SiO2 with an amorphous structure, one NH3 molecule, closest guest–host pair H···O at 2.11 Å, in one cell's bottleneck, bounded by a ring of 10 Si plus 10 O and centred 2.48 Å from the nearest atom of the glass without the guest
functional: r²SCAN+rVV10
remark: a learned potential made the glass; a lower path may be missing
site-to-site jump distance across the barrier: 2.9 Å
net displacement of the most displaced host atom in the barrier-crossing event: 0.4 Å
diffusion barrier of that individual hop from its less stable site, with coarser settings: 0.27 eV
single-jump E_a from the more stable side (coarser settings): 0.31 eV